Task: estimate the r2SCAN on r2SCAN+rVV10 geometries result for a Si atom (bonded to O and 3 C) of intact adsorbed SiMe3(OMe) on fluorinated m-HfO2(-111) slab with 18.3 F atoms per nm² of surface (coverage = 0.76/nm2) (remark: the surface is metastable, as it has a lower form; a bond of the surface opens).
Answer: ground-state QTAIM charge of Si 2.86 e, Bader charge of Si with the core hole (hole charge included) 2.02 e and adsorbate Bader electron gain in the core-hole state (overstates charge transfer) 0.10

Task: estimate the r2SCAN on r2SCAN+rVV10 geometries result for a surface Si atom (bonded to Cl, Si and Ge, and to 2 O of the adsorbate; 1.3 Å below the adsorbate-free surface's top heavy atom) beside reacted H2O2 (split into 2 × OH (on Si)) on Si0.5Ge0.5(100)-(2×1), with one Cl on each dimer atom (coverage 0.82 per nm²) (remark: one random arrangement of the alloy; other products may be lower).
Answer: ground-state QTAIM charge of Si 1.78 e and Bader charge of Si with the core hole (hole charge included) 1.03 e